Crystal; Case; Theory; Remark; Result
Ru(0001) slab with an ordered (2×2) overlayer of O adatoms in threefold hcp positions (¼ monolayer); "surface O atom (bonded to 3 Ru, and to Si of the adsorbate; 0.1 Å above the adsorbate-free surface's top heavy atom) beside intact adsorbed SiH2I2, adsorbate coverage of 0.99 per nm²"; PBEsol ΔSCF on r2SCAN+rVV10 geometries; "its lab check passed, but had no case like this; at best metastable, as a reacted form is lower"; E_B(O 1s) (E_F = 0, calibrated to one experimental line) 531.06 eV
Si0.5Ge0.5(100)-(2×1), with one H on each dimer atom; "O atom (in C3H7O2; bonded to C, and to Si of the surface) of reacted EtCOOH (turned into C3H7O2 (with H from the slab, on Si)), coverage 0.82 per nm²"; HSE06 ΔSCF on r2SCAN+rVV10 geometries; "one random arrangement of the alloy; other products may be lower"; O 1s core-electron binding energy (CEBE) from the adsorbate-free substrate's vacuum level on a scale anchored to one measured line 536.35 eV
bare cubic TaN(100), distorted; O atom (bonded to N, and to Ta of the surface) of intact adsorbed N2O, coverage 0.65 per nm²; r2SCAN ΔSCF on r2SCAN+rVV10 geometries; "its lab check passed, but had no case like this; the thin slab distorts; the surface is metastable, as it has a lower form; the slab is probably too thin, so it may be 0.4 eV off; at best metastable, as a reacted form is lower"; E_B(O 1s) (E_F = 0, calibrated to one experimental line) 530.80 eV
clean α-Al2O3(0001); "O atom (in C2H3O2; bonded to C, and to Al of the surface) of reacted acetic acid (split into C2H3O2 (on Al) and H (on O)), adsorbate coverage of 0.73 per nm²"; HSE06 ΔSCF on r2SCAN+rVV10 geometries; other products may be lower; "O 1s core-electron binding energy (CEBE) from the adsorbate-free substrate's vacuum level on a scale anchored to one measured line 537.54 eV; O 1s chemical shift referenced to the substrate's own O 1s line 2.31 eV"
SiO2 (amorphous, dried, strained and exposed Si, free OH: 1.4/nm²); "O atom (in C4H10O3P; bonded to H and P) of reacted BuPO3H2 (split into C4H10O3P (on Si) and H (on O)), adsorbate coverage of 0.69 per nm²"; HSE06 ΔSCF on r2SCAN+rVV10 geometries; "its lab check passed, but had no case like this; one small patch, and a learned potential made the glass; the surface is metastable, as it has a lower form; other products may be lower"; "O 1s core-electron binding energy (CEBE) from the adsorbate-free substrate's vacuum level on a scale anchored to one measured line 539.81 eV; O 1s chemical shift referenced to the substrate's own O 1s line 1.65 eV"
OH-terminated m-ZrO2(-111) (4.5 bridging OH nm⁻²); "O atom (in C2H3O2; bonded to C, and to Zr of the surface) of reacted acetic acid (split into C2H3O2 (on Zr) and H (on O)), adsorbate coverage of 0.75 per nm²"; HSE06 ΔSCF on r2SCAN+rVV10 geometries; "its lab check passed, but had no case like this; other products may be lower"; "O 1s core-electron binding energy (CEBE) from the adsorbate-free substrate's vacuum level on a scale anchored to one measured line 536.39 eV; O 1s chemical shift referenced to the substrate's own O 1s line 1.76 eV"
hydroxyl-covered anatase TiO2(001) with a terminal OH density of 4.7 × 10¹⁴ cm⁻²; "surface O atom (bonded to Ti; accepting an H bond from N, accepting 2 H bonds from O; 0.2 Å below the adsorbate-free surface's top heavy atom) beside reacted NH3 (turned into NH4 (with H from the slab, with no bond to the surface)), adsorbate coverage of 0.78 per nm²"; r2SCAN ΔSCF on r2SCAN+rVV10 geometries; "the real surface's full reconstruction is left out; other products may be lower"; "O 1s core-electron binding energy (CEBE) from the adsorbate-free substrate's vacuum level on a scale anchored to one measured line 535.31 eV; O 1s chemical shift referenced to the substrate's own O 1s line -0.34 eV; O 1s CLS in the initial-state approximation, relative to the substrate peak -0.70 eV; O 1s XPS shift due to final-state effects, measured from the substrate's own peak 0.36 eV"
clean (111) surface of rhodium; O atom (bonded to O, and to Rh of the surface) of intact adsorbed O2, adsorbate coverage of 1.01 per nm²; r2SCAN ΔSCF on r2SCAN+rVV10 geometries; -; E_B(O 1s) (E_F = 0, calibrated to one experimental line) 530.42 eV
gaseous trichlorooxovanadium (VOCl3); O atom (bonded to V), free molecule; RPBE ΔSCF on r2SCAN+rVV10 geometries; its lab check passed, but lacked some of these elements; "oxygen 1s ionisation energy referred to the vacuum level and calibrated against one measured line 538.32 eV; oxygen 1s core-electron binding energy shift (ΔCEBE) from O bonded to 2 H in gaseous H2O -1.58 eV"
clean (111) surface of iridium; "O atom (in CO; bonded to C; one of 2 alike) of the adsorbed product of the step W(CO)5* → W(CO)4* + CO* (earlier: W(CO)6 dissociates at its bond to CO), adsorbate coverage of 0.98 per nm²"; RPBE ΔSCF on r2SCAN+rVV10 geometries; "its lab check passed, but had no case like this; the product may have lower forms"; E_B(O 1s) (E_F = 0, calibrated to one experimental line) 532.05 eV
ZrO2/SiO2/Si(001); mean line of the regular O atoms inside the amorphous SiO2 on the channel's lower face in a stack; HSE06 ΔSCF; "one small model of the interface; includes this model's interface dipole"; E_B(O 1s) relative to the Si VBM, calibrated with one experimental line 531.98 eV
bare Mo(110); O atom (bonded to H and C, and to Mo of the surface) of intact adsorbed HCOOH, coverage 0.89 per nm²; PBEsol ΔSCF on r2SCAN+rVV10 geometries; -; E_B(O 1s) (E_F = 0, calibrated to one experimental line) 533.25 eV
hydroxylated (-111) surface of monoclinic HfO2 with 2.3 terminal and 2.3 bridging OH groups per nm²; "surface O atom (bonded to 3 Hf, and to Si of the adsorbate; 0.9 Å below the adsorbate-free surface's top heavy atom) beside reacted Si2Cl6 (split into Cl5Si2 (on Hf and O) and Cl (on Hf)), adsorbate coverage of 0.76 per nm²"; HSE06 ΔSCF on r2SCAN+rVV10 geometries; "its lab check passed, but had no case like this; other products may be lower"; "O 1s core-electron binding energy (CEBE) from the adsorbate-free substrate's vacuum level on a scale anchored to one measured line 535.98 eV; O 1s chemical shift referenced to the substrate's own O 1s line 0.78 eV"
hydroxylated MgO(111) surface with 13.1 bridging OH groups per nm²; "O atom (in HMgO; bonded to H and Mg) of the adsorbed product of the step O-Mg(C5H5)* + H2O → O-Mg(OH)* + CpH (earlier: MgCp2 binds at O-H and loses Cp as CpH), adsorbate coverage of 1.09 per nm²"; HSE06 ΔSCF on r2SCAN+rVV10 geometries; "its lab check passed, but had no case like this; the product may have lower forms"; "O 1s core-electron binding energy (CEBE) from the adsorbate-free substrate's vacuum level on a scale anchored to one measured line 533.53 eV; O 1s chemical shift referenced to the substrate's own O 1s line 1.44 eV"
GaAs(110) with coadsorbed OH and H, one on each first-layer Ga and As atom, respectively; "surface O atom (bonded to Ga, and to Mo of the adsorbate; 0.1 Å below the adsorbate-free surface's top heavy atom) beside the adsorbed product of the step O-H* + MoO2Cl2 → O-MoO2Cl* + HCl, adsorbate coverage of 0.74 per nm²"; HSE06 ΔSCF on r2SCAN+rVV10 geometries; "its lab check passed, but had no case like this; the surface is metastable, as it has a lower form; the product may have lower forms"; O 1s core-electron binding energy (CEBE) from the adsorbate-free substrate's vacuum level on a scale anchored to one measured line 536.07 eV
o-phase Hf0.5Zr0.5O2 with W(001) top and bottom electrodes; "O atom (bonded to 2 Zr at 2.11 to 2.25 Å and 2 Hf at 2.21 to 2.34 Å; 4.3 Å into the orthorhombic Hf0.5Zr0.5O2 from the electrode's outer plane that the polarization points away from) in a stack"; LAK ΔSCF on r2SCAN geometries; "atoms' shifts narrowly missed their lab check; one small model of the interface; the oxide's binding energies are probably too high"; E_B(O 1s) relative to E_F, calibrated to one measured peak 531.09 eV